Simulation summary

formula, case, method, remark, shortest bond from adsorbate O to surface Ta [Å]
CO2 on a distorted clean cubic TaN(100) surface, "coverage 0.65 per nm², intact", vdW-DF2, "the thin slab distorts; the surface is metastable, as it has a lower form; a bond of the surface opens", 2.00